{"formula": "AgHg2TlSe2S2", "sg": "No. 8", "xc": "PBEsol", "calculated band gap [eV]": 0.00}
{"formula": "NaAs3", "sg": "No. 166", "xc": "PBEsol", "density [g/cm³]": 3.102, "mean distance to the nearest neighbour [Å]": 2.443, "lattice constant a [Å]": 5.155, "lattice constant c [Å]": 17.29, "mean distance from the As site to its first shell of neighbours [Å]": 2.243}
{"formula": "W3S8O", "sg": "Cmmm", "xc": "r2SCAN", "lowest optical phonon at the zone centre (negative if imaginary) [cm⁻¹]": -496.1}
{"formula": "potassium hydrosulfide", "sg": "No. 160", "xc": "HSE06", "volume [Å³ per atom]": 23.8}
{"formula": "ScSbCr2O6", "sg": "R3", "xc": "PBEsol", "remark": "not the ground state; doubtful: two programs disagree under PBEsol", "largest spin moment on one atom [μB]": 2.501}
{"formula": "zinc aluminate spinel", "sg": "No. 227", "case": "uniaxially strained by -1.5% along [110]", "xc": "WC", "energy relative to the unstrained cell [meV/atom]": 1.851, "uniaxial stress, positive in tension [GPa]": -4.141}
{"formula": "CsCl-type MoAl", "xc": "HSE06", "volume [Å³ per atom]": 14.9}
{"formula": "YScAl2N4", "sg": "No. 12", "case": "-1.2% isotropic strain within the (010) plane", "xc": "r2SCAN", "static dielectric constant": 32.8}
{"formula": "TaIrSi", "sg": "No. 216", "case": "-2.25% isotropic strain within the (001) plane", "xc": "BLYP", "energy relative to the unstrained cell [meV/atom]": 14.72, "mean in-plane stress, positive in tension [GPa]": -5.822}
{"formula": "BaPbBO3Br", "sg": "No. 143", "xc": "SevenNet-0 (machine-learned potential)", "shear modulus (Hill average) [GPa]": 9.21, "Young's modulus (Hill average) [GPa]": 24.02, "highest zone-centre vibration of the computed cell [cm⁻¹]": 1161, "Poisson's ratio (Hill average)": 0.303, "longitudinal speed of sound in a polycrystal [km/s]": 2.609, "transverse speed of sound in a polycrystal [km/s]": 1.387}
{"formula": "vanadium pentafluoride", "sg": "No. 9", "case": "1 GPa", "xc": "HSE06+D3(BJ)", "calculated band gap [eV]": 5.43}
{"formula": "InAlPSb", "sg": "R3m", "xc": "r2SCAN", "remark": "without LO-TO splitting", "highest zone-center phonon [cm⁻¹]": 352}
{"formula": "ordered Ge0.25Si0.75", "sg": "No. 59", "xc": "MN12-SX", "calculated smallest direct gap [eV]": 1.227}
{"formula": "copper iron selenide", "sg": "No. 115", "xc": "r²SCAN+rVV10", "remark": "not the ground state", "magnetic moment [μB per atom]": 1.06}
{"formula": "K2Mg3SnP4", "sg": "C222", "xc": "PBEsol", "remark": "without LO-TO splitting", "highest zone-center phonon [cm⁻¹]": 360}
{"formula": "PdIn", "sg": "No. 221", "case": "uniaxially strained by -0.8% along [110]", "xc": "PBEsol", "lowest optical phonon at the zone centre (negative if imaginary) [cm⁻¹]": 141.8}
{"formula": "MoRh", "sg": "No. 123", "xc": "HSE12s", "lowest optical phonon at the zone centre (negative if imaginary) [cm⁻¹]": 148.8}
{"formula": "CoCuIn3", "sg": "No. 156", "case": "+3% isotropic strain within the (11-20) plane", "xc": "r2SCAN", "phonon-limited resistivity at 300 K [μΩ cm]": 12.7}
{"formula": "CsPbSb", "sg": "No. 186", "xc": "AM05", "formation energy [eV per atom]": -0.30}
{"formula": "Cu3Ag3Al2", "sg": "P-62m", "xc": "EAM (force field)", "volume [Å³ per atom]": 15.6}
{"formula": "K2CaCdSb2", "sg": "No. 115", "xc": "PBEsol", "remark": "doubtful", "mean electronic relative permittivity": 8.557, "long-wavelength refractive index (mean over directions)": 2.925}
{"formula": "Be5Pt", "sg": "No. 216", "xc": "AM05", "calculated band gap [eV]": 0.15}
{"formula": "calcium disulfide", "sg": "No. 140", "xc": "LDA", "hole mass (harmonic mean over directions) [m_e]": 0.417, "shear modulus (Hill average) [GPa]": 42.52, "Young's modulus (Hill average) [GPa]": 105.8, "elastic constant C11 [GPa]": 117.8, "elastic constant C12 [GPa]": 76.69}
{"formula": "Pt2CuIn", "sg": "No. 225", "xc": "RPA@r²SCAN", "energy relative to the I4/mmm structure [meV/atom]": 73.12}